{"formula": "amorphous SiO₂ after drying, with 1.4 free OH/nm² and exposed, strained Si centers", "case": "surface Si atom (bonded to 4 O, and to O of the adsorbate; 1.5 Å below the adsorbate-free surface's top heavy atom) beside intact adsorbed MeSO3H, at a coverage of 0.69/nm²", "xc": "r2SCAN on r2SCAN+rVV10 geometries", "remark": "one small patch, and a learned potential made the glass; the surface is metastable, as it has a lower form; at best metastable, as a reacted form is lower", "Bader charge of Si (ground state) [e]": 3.23, "Bader charge of Si (with the core hole, counting its charge) [e]": 3.37}